DFT results

[PBEsol] ZrSiC2 (space group No. 160) (remark: without LO-TO splitting): highest optical phonon frequency at Γ = 763 cm-1
[PBE] Sn2ZrTiO6 (space group P4mm): formation energy = -2.4 eV/atom